Computed values

According to SOGGA, IrInS (Pmn2_1) has a minimum optical phonon frequency ω_min at the Γ point (imaginary modes negative) of 67.29 cm-1. At the MACE-MPA-0 (machine-learned potential) level, LaInGe2 (P-3m1) shows an elastic constant C44 of 18.95 GPa, a largest normal-mode wavenumber at the simulation cell's Brillouin-zone center of 174.1 cm-1, an isotropic Poisson ratio (VRH) of 0.351, a polycrystalline longitudinal sound velocity of 3.586 km s⁻¹, a transverse acoustic velocity v_T in polycrystalline form of 1.716 km s⁻¹ and a θ_D from the mean sound velocity of 195.2 K. At the MN15 level, Mg2CdP2 (P3m1) shows a computed smallest valence-to-conduction band gap at the same k-point of 3.139 eV. At the vdW-DF2 level, SnPbTi2O6 (I4mm) shows a transverse acoustic velocity v_T in polycrystalline form of 2.508 km s⁻¹ and a θ_D from the mean sound velocity of 337.7 K.